{"formula": "atomic phosphorus incorporated interstitially just below the Al-terminated (100) facet of RuAl", "case": "P: 1.4 at./nm², strongest-binding site 2.15–4.3 Å deep", "xc": "rev-vdW-DF2", "remark": "metastable, as a structure with a displaced host atom lies over 1 eV lower", "height of the phosphorus atom over the uppermost atoms of the pristine surface [Å]": -4.16, "nearest P–Al separation [Å]": 2.15, "nearest P–Ru separation [Å]": 2.19, "QTAIM charge of P [e]": -0.87}
{"formula": "P in place of one Si atom in the top plane of the Mo/Si-terminated tetragonal MoSi2(110) surface", "xc": "rev-vdW-DF2", "height of the phosphorus atom over the uppermost atoms of the pristine surface [Å]": -0.02, "deviation of the phosphorus atom from the regular lattice position [Å]": 0.06, "nearest P–Mo separation [Å]": 2.52, "nearest P–Si separation [Å]": 2.59, "QTAIM charge of P [e]": -0.64, "largest atomic displacement in the host lattice [Å]": 0.10}
{"formula": "P_Si in WSi2(112) (tetragonal phase, Si termination, depth 4.4 Å)", "xc": "rev-vdW-DF2", "height of the phosphorus atom over the uppermost atoms of the pristine surface [Å]": -4.43, "deviation of the phosphorus atom from the regular lattice position [Å]": 0.03, "nearest P–W separation [Å]": 2.52, "nearest P–Si separation [Å]": 2.64, "QTAIM charge of P [e]": -0.67, "largest atomic displacement in the host lattice [Å]": 0.12}
{"formula": "substitutional P at the Si site 2.6 Å below the Si/Ti-terminated Ti5Si3(0001) surface", "xc": "rev-vdW-DF2", "height of the phosphorus atom over the uppermost atoms of the pristine surface [Å]": -2.61, "deviation of the phosphorus atom from the regular lattice position [Å]": 0.06, "nearest P–Ti separation [Å]": 2.54, "nearest P–Si separation [Å]": 3.06, "QTAIM charge of P [e]": -1.76, "largest atomic displacement in the host lattice [Å]": 0.07}
{"formula": "P in place of one Pd atom 1.9 Å below the Pd(100) surface", "case": "P relaxes off the site", "xc": "rev-vdW-DF2", "height of the phosphorus atom over the uppermost atoms of the pristine surface [Å]": -0.87, "deviation of the phosphorus atom from the regular lattice position [Å]": 1.16, "nearest P–Pd separation [Å]": 2.23, "QTAIM charge of P [e]": 0.39, "largest atomic displacement in the host lattice [Å]": 0.55}
{"formula": "P substituting for one Mo atom 4.0 Å beneath the stepped Mo(321) surface", "xc": "rev-vdW-DF2", "height of the phosphorus atom over the uppermost atoms of the pristine surface [Å]": -4.08, "deviation of the phosphorus atom from the regular lattice position [Å]": 0.07, "nearest P–Mo separation [Å]": 2.65, "QTAIM charge of P [e]": -0.86, "largest atomic displacement in the host lattice [Å]": 0.13}
{"formula": "one phosphorus atom replacing a host atom 5.2 Å beneath the (100) face of ferromagnetic nickel", "xc": "rev-vdW-DF2", "height of the phosphorus atom over the uppermost atoms of the pristine surface [Å]": -5.20, "deviation of the phosphorus atom from the regular lattice position [Å]": 0.00, "nearest P–Ni separation [Å]": 2.45, "QTAIM charge of P [e]": -0.24, "change in the slab's magnetic moment [μB]": -2.3, "largest atomic displacement in the host lattice [Å]": 0.02}
{"formula": "one phosphorus atom incorporated on the cobalt sublattice of CoSi2 at 3.8 Å below the silicon-terminated (111) face", "xc": "rev-vdW-DF2", "height of the phosphorus atom over the uppermost atoms of the pristine surface [Å]": -3.65, "deviation of the phosphorus atom from the regular lattice position [Å]": 0.13, "nearest P–Si separation [Å]": 2.48, "QTAIM charge of P [e]": -1.39, "largest atomic displacement in the host lattice [Å]": 0.34}